Computed values

Within one-shot HSE06 on r2SCAN+rVV10 orbitals and geometries, a free-standing (100) film of 6 cation layers cut from rutile (P42/mnm) SnO2 (2×1 cell, with 2 × (O replaced by 2 F) on each face per 30 Å² cell) (remark: not checked against measurements) is found to have a surface energy per unit area (mean of both faces, relative to the crystal and free HF and H2O at 0 K) of -0.22 J m⁻², an energy above bulk rutile (P42/mnm) plus free HF and H<sub>2</sub>O at 0 K of -69.4 meV per cation, a surface reaction energy for HF on the bare film, per O swapped for 2 F with H<sub>2</sub>O eliminated (negative if downhill) of -1.483 eV and an ionisation energy minus that of the adsorbate-free film (taken from the bulk valence band edge, mean of both sides) of 1.45 eV.
P at the Cu(111)/Ta-terminated rock-salt TaN(111) coincidence interface (one impurity atom per 0.72 nm², near-coincidence match of 13:9 surface cells, in-plane rotation 13.9°, misfit accommodated by straining TaN -2.3% and -2.3%) was studied in DFT-r2SCAN (remark: not checked against measurements; an idealized interface, with no sites tried inside the TaN; the partner has distorted), where its solute binding energy at the most stable site relative to a substitutional site in bulk Cu, negative if bound equals -1.15 eV.
Within r2SCAN+rVV10, one HF molecule in amorphous GeO2 (remark: not checked against measurements; a learned potential made the glass) is found to have a ΔE<sub>sol</sub> (free gas → lowest-energy site, negative if exothermic, median over 5 cells) of -0.70 eV and a median of the minimum-energy-site solution energies of 5 cells (ZPVE included, free gas as reference, negative means bound) of -0.62 eV.
Within optB86b-vdW, a 5-layer stack of InSe in AbbA CaaC AbbA BccB CaaC stacking (sites lettered from the bottom, anions in capitals) (remark: not checked against measurements) is found to have a site-averaged electrostatic potential difference φ_2 − φ_1 (layers indexed bottom to top) of 31.3 mV, a site-averaged electrostatic potential difference φ_3 − φ_2 (layers indexed bottom to top) of -6.5 mV, a site-averaged electrostatic potential difference φ_4 − φ_3 (layers indexed bottom to top) of -9.1 mV and a site-averaged electrostatic potential difference φ_5 − φ_4 (layers indexed bottom to top) of -27.7 mV.
An F atom (bonded to Zr of the surface) of the adsorbed product of the step WF5* → WF4* + F* (earlier: WF6 dissociates at its bond to F) on pristine monoclinic ZrO<sub>2</sub>(-111) (areal coverage of 0.75 per square nanometer) was studied in PBEsol ΔSCF on r2SCAN+rVV10 geometries (remark: its lab check passed, but had no case like this; the product may have lower forms), where its E<sub>B</sub>(F 1s) (adsorbate-free surface E<sub>vac</sub> = 0, calibrated to one experimental line) equals 688.77 eV.
Within r2SCAN+rVV10, a polar Pca2_1 Hf<sub>0.5</sub>Zr<sub>0.5</sub>O<sub>2</sub>(001) slab between the O faces of two IrO<sub>2</sub>(100) electrodes shorted together (8 cation planes thick, ordered alloy, rutile IrO2 strained to fit the film, abrupt single-domain model, polarization counted from cubic fluorite, with 1/2 N added for each outermost cation at its top interface, polarized away from the top interface) (remark: not checked against measurements; an electrode reconstructed) is found to have a normal component of the zero-field polarization for the geometry of the film's central layers, measured from centrosymmetric cubic fluorite of 39.3 μC/cm2, a dielectric displacement at the film centre of 35.7 μC/cm2 and a mid-film strain along the film normal, referenced to bulk with identical in-plane lattice constants of 0.4 %.
Within LAK on r2SCAN geometries, AlAs:C (F-43m, [C] = 1.4×10²¹ cm⁻³, 6.25% of the Al sublattice) (non-SOC calculation, ordered array of neutral impurities, host at its undoped r2SCAN lattice constants) (remark: not checked against measurements) is found to have an energy shift upon doping of the lowest majority-spin level of the split conduction band minimum of -0.073 eV, a share of spectral weight held by the lowest level resulting from the splitting of the majority-spin CBM of 90 %, a ΔE on doping (2nd-lowest sublevel of the split CB edge, majority spin) of 1.215 eV and a majority-spin spectral weight of the second-lowest level of the split bottom of the conduction band of 8 %.
Aluminum-site lithium in alpha-Al<sub>2</sub>O<sub>3</sub> (total spin moment of 1 μB in the -1 charge state and 0 μB in the -2 charge state) was studied in HISS, where its ΔQ (-1/-2) equals 1.64 amu^½ Å and its largest atom displacement on changing charge state, -1/-2 equals 0.18 angstrom.
A Si atom (in H2ISi; bonded to 2 H and I, and to P of the surface) of reacted SiH2I2 (split into H2ISi (on In and P) and I (on In)) on bare InP(110) (coverage 0.68 per nm²) was studied in PBEsol ΔSCF on r2SCAN+rVV10 geometries (remark: not checked against measurements; other products may be lower), where its Si 2p3/2 binding energy shift with respect to Si bound to 2 H and 2 I atoms in gaseous SiH<sub>2</sub>I<sub>2</sub> equals -1.84 eV.
The phosphorus–iron complex (P<sub>N</sub>–Fe<sub>Ga</sub>) in alpha-GaN (charge -1, spin 2, about Cs symmetry, nucleus: Ga with 4 N at 1.95 Å, 4.74 Å from the atom with the most spin) was studied in DFT-HSE06 (remark: the isotropic part lacks core polarization), where its ⁶⁹Ga A-tensor eigenvalue of least magnitude equals 10.2 MHz, its ⁶⁹Ga principal hyperfine coupling constant (second largest in magnitude) equals 10.2 MHz and its ⁶⁹Ga A-tensor eigenvalue of largest magnitude equals 12.6 MHz.
Within r2SCAN+rVV10, AlN (wurtzite), Mg content 4.17% and Ge content 4.17% of cation sites (stress-free, one Al<sub>44</sub>Mg<sub>2</sub>Ge<sub>2</sub>N<sub>48</sub> SQS, homogeneous ferroelectric reversal along the path through the layered-hexagonal nonpolar reference) (remark: this method missed its lab check; real films switch at far lower fields) is found to have an intrinsic E<sub>c</sub> from the steepest slope of the path (forward) of 32.1 MV/cm and an intrinsic coercive field for backward switching, from the steepest slope of the energy path of 32.2 MV/cm.
Within DFT-r2SCAN, a Ga atom (neighbours O at 1.80, 1.83 and 1.83 Å; H at 1.70 Å; nearest metal Zn at 3.16 Å; 1.7 Å from the defect) at an O vacancy holding one H (charge +1; as H on metal; the missing O was bonded to 1 In, 1 Ga and 1 Zn; nearest metals Ga at 1.9 Å, Zn at 1.9 Å, In at 2.2 Å, Ga at 3.5 Å and Ga at 3.5 Å) in InGaZnO<sub>4</sub> quenched into the amorphous state at 3 K ps⁻¹ (remark: such values missed their lab check; a learned potential made the glass) is found to have a ⁷¹Ga QCC (C_Q) of 12.2 MHz and an EFG tensor asymmetry of 0.64.
La on Zr's site next to Y on Hf's site in HfZrO4 (Pc) (an ordered alloy, in its lowest form at each charge) was studied in DFT-HSE06 (remark: not checked against measurements), where its hydrostatic strain-induced shift in formation energy for charge state q = 0 at ΔV/V = -1.5% equals 427 meV, its hydrostatic strain-induced shift in formation energy for charge state q = 0 at ΔV/V = +1.5% equals -415 meV, its formation enthalpy change of the defect in charge state 0 with -2% equibiaxial strain in the (001) plane equals 635 meV, its formation enthalpy change of the defect in charge state 0 with +2% equibiaxial strain in the (001) plane equals -587 meV, its formation energy relative to the unstrained crystal at -1% strain under [100] uniaxial stress, defect charge 0 equals 101 meV and its formation energy relative to the unstrained crystal at +1% strain under [100] uniaxial stress, defect charge 0 equals -96 meV.
The reaction N-H* + VCl4 → N-VCl3* + HCl (first ligand exchange) on (0001) surface of β-Si<sub>3</sub>N<sub>4</sub> covered by 6.0 NH<sub>2</sub> and 6.0 NH per nm² (1.50 nm² surface cell) was studied in transition-state theory on HSE06-D3(BJ)//r2SCAN+rVV10 (remark: r2SCAN+rVV10 missed its lab check on barriers; a lower path may exist), where its log10 of the rate in s⁻¹ per unoccupied site for gas-phase reactant at 1 Torr crossing the barrier at 200 °C equals 2.8, its log10 of the rate in s⁻¹ per unoccupied site for gas-phase reactant at 1 Torr crossing the barrier at 300 °C equals 2.4, its log10 of the rate in s⁻¹ per unoccupied site for gas-phase reactant at 1 Torr crossing the barrier at 400 °C equals 2.2, its log₁₀ of the first-order rate constant for reaction from the adsorbed state, in s⁻¹, at 100 °C equals 1.6, its log₁₀ of the first-order rate constant for reaction from the adsorbed state, in s⁻¹, at 200 °C equals 4.0 and its log₁₀ of the first-order rate constant for reaction from the adsorbed state, in s⁻¹, at 300 °C equals 5.6.
Within HSE06 ΔSCF on r2SCAN+rVV10 geometries, a C atom (in C2H6Al; bonded to 3 H and Al; one of 2 alike) of reacted AlMe3 (split into C2H7AlO (with OH from the slab, with no bond to the surface) and CH3 (on Si)) on Si<sub>0.5</sub>Ge<sub>0.5</sub>(100) with all dimers as OH–Si–Ge–H, alternating in orientation along the row (areal coverage of 0.82 per square nanometer) (remark: not checked against measurements; one random arrangement of the alloy; other products may be lower) is found to have a C 1s core-level shift with respect to C bound to 3 H and Al in gaseous TMA of -1.28 eV.
(V_N + F) near the interface of GaN(1-100) with overlying SiO<sub>2</sub> (0.5 Å from interface 1 on the GaN side) was studied in DFT-HSE06 (remark: one site in one model), where its total spin magnetic moment (q = +2) equals 0.00 Bohr magnetons, its F–Si bond length, the shortest bond of the F atom, in charge state +2 equals 1.770 angstrom and its IAO charge of the F atom, charge state +2 equals -0.46 e.
Within transition-state theory on rev-vdW-DF2//r2SCAN+rVV10, the reaction H2 → H* + H* (dissociative adsorption) on bare AlN(10-10) facet (0.93 nm² surface cell) (remark: r2SCAN+rVV10 missed its lab check on barriers) is found to have a log10 of the rate in s⁻¹ per unoccupied site for gas-phase reactant at 1 Torr crossing the barrier at 100 °C of 5.5, a log10 of the rate in s⁻¹ per unoccupied site for gas-phase reactant at 1 Torr crossing the barrier at 200 °C of 5.0, a log10 of the rate in s⁻¹ per unoccupied site for gas-phase reactant at 1 Torr crossing the barrier at 300 °C of 4.8 and a log10 of the rate in s⁻¹ per unoccupied site for gas-phase reactant at 1 Torr crossing the barrier at 400 °C of 4.6.
Within r2SCAN on r2SCAN+rVV10 geometries, a C atom (in a molecule with no bond to the surface; bonded to 2 H, N and C; one of 2 alike) of intact adsorbed trimethyl(pyrrolidino)silane on ruthenium (0001) bearing a complete H adlayer in the fcc positions (areal coverage of 0.99 per square nanometer) is found to have a ground-state QTAIM charge of C of 0.40 e.
One impact of a neutral 35 eV Ar atom on Mo(110) surface with θ_O = 0.5 ML in threefold hollow sites and (2×1) order (θ<sub>in</sub> = 0°, aimed 0.1 Å from the topmost atom, here O, along a line 0.10 Å from O 1.1 Å above the top and 1.65 Å from Mo in the top level, surface at 0 K, at peak projectile force) was studied in PBEsol on r2SCAN geometries (remark: not checked against measurements; one trajectory, not a mean), where its potential energy V (zero for the slab at rest with the projectile far away) equals 15.51 eV.
SiCl<sub>4</sub> adsorbed at 1.8 C<sub>6</sub>H<sub>6</sub> nm⁻² precoverage on the Si-terminated tetragonal MoSi<sub>2</sub>(112) surface (surface cell area 1.65 nm²) was studied in RPBE//rev-vdW-DF2 (remark: the same calculation in rev-vdW-DF2 missed its lab check on clean surfaces), where its adsorption energy, with more negative values meaning stronger binding equals 0.28 eV.
Vacancy-mediated migration of palladium in orthorhombic Si<sub>2</sub>Ti (Cmcm, no. 63) (on the Si site, paired with a V_Si, axes a < c < b) was studied in DFT-r2SCAN (remark: not checked against measurements; activation energies built on it missed their lab check), where its E<sub>m</sub> in the (010) plane equals 1.17 eV, its upper bound on the migration barrier for three-dimensional diffusion equals 2.52 eV and its maximum saddle-point energy of the dopant-moving jumps, with the lowest dopant–vacancy pair as zero equals 1.17 eV.
diffusion of the interstitial C along the coincidence interface of Al3Sc(111) with Ru(0001) (3:13 surface cells in registry, relative rotation 16.1°, ruthenium strained by 2.7% and 2.7%) was studied in RPBE (remark: the same calculation in r2SCAN missed its lab check; an idealized interface), where its ΔE<sub>seg</sub> (reference: same defect in bulk Al<sub>3</sub>Sc, negative = segregation favored) equals -0.54 eV.
Within ωB97X-D3(BJ), gaseous Pt(CH3)CpI2 is found to have a dipole moment μ of 6.54 D.
Randomly placed Zr atoms on Rh sites in Rh (Fm-3m) (2.9 per 100 lattice sites) was studied in DFT-PBEsol, where its typical Zr–Zr nearest-neighbor distance equals 4.19 angstrom, its typical shortest Zr–Rh distance for each Zr atom equals 2.67 angstrom and its typical Rh–Rh nearest-neighbor distance equals 2.65 angstrom.